[DFT-PBE] molybdenum phosphide (0001) surface [P-6m2, hexagonal]: surface energy σ = 2.4 J/m2
[r2SCAN+rVV10] YbPdBi (100) surface [F-43m, cubic], alternate slab termination: surface energy σ = 1.1 J/m2
[DFT-r2SCAN] ZrReP [P-62m, hexagonal]: magnetization M = 0.0 μB/atom
[a learned potential, on a structure that the potential relaxed and DFT didn't] CaLaCu2O6 [R32, rhombohedral]: mean atomic volume of the structure optimised with a machine-learned potential and not with DFT = 10.86 Å³ per atom, MLIP formation energy (MLIP-relaxed structure, no DFT relaxation) = -1.857 eV atom⁻¹, ML-potential decomposition energy (negative if stable, structure relaxed by the potential and not by DFT) = 129 meV/atom
[our DFT code (PBEsol)] Si: silicon with 2 C and 1 F added, structure 6f2fc0: ΔE vs. initial structure = -3.88 eV
[VASP (PBE)] −0.5% strained Si(111) with a mixed 2:1 P/CF3 termination: E_grafting = 0.184 eV per site, ionisation potential Ip = 6.08 eV, vacuum level relative to the conduction band minimum = 5.55 eV
[DFT-PBE] YAg (B2) at Ag richness 0.2: average work function = 3.23 eV, mean surface stress = 0.776 N/m
[DFT-r2SCAN] Re47In [P-62m, hexagonal]: volume per atom = 15 Å³ per atom